DFT results

GGA-PBEsol run on Cd3HgZn4Se8 (space group R3m), at 1.5 GPa finished: computed band gap = 0.17 eV